{"compound": "Ni4Ca2Ge3P", "space_group": "P4mm, #99", "method": "RPBE", "remark": "+2.32 eV on another face", "RPBE adsorption energy of H relative to that of S [eV]": 1.45}
{"compound": "AlPd4Si", "space_group": "Pmc21, #26", "system": "slab: large", "method": "RPBE", "RPBE adsorption energy of H relative to that of S [eV]": 0.90}
{"compound": "DyPd5Ge", "space_group": "P4/mmm", "method": "RPBE", "remark": "+0.87 eV on another face", "RPBE adsorption energy of H relative to that of S [eV]": 1.12}
{"compound": "AlPd6Nb", "space_group": "P4/mmm, #123", "method": "RPBE", "RPBE adsorption energy of H relative to that of S [eV]": 1.60}